Computed values

[transition-state theory on HSE06-D3(BJ)//r2SCAN+rVV10] clean, unfunctionalized surface of amorphous Al2O3, bis(ethylcyclopentadienyl)ruthenium adsorbed on a full inhibitor layer of aniline (bound by aniline → C6H6N* + H*; 2.7 per nm²), less one molecule per cell,, surface cell area 1.11 nm², p = 10 Pa (remark: not checked against measurements; crowded by its periodic images; one patch of a glass that a learned potential made; with estimated vibrations): log10 θ_eq of the intact molecule at 250 °C, neglecting reactions = -1.3
[transition-state theory on ωB97M-V//r2SCAN+rVV10] amorphous SiO2 surface with 4.1 F atoms per nm², bis(cyclopentadienyl)ruthenium adsorbed, surface cell area 1.45 nm², p = 10 Pa (remark: not checked against measurements; one patch of a glass that a learned potential made; the slab has a lower form): log10 θ_eq of the intact molecule at 250 °C, neglecting reactions = -6.5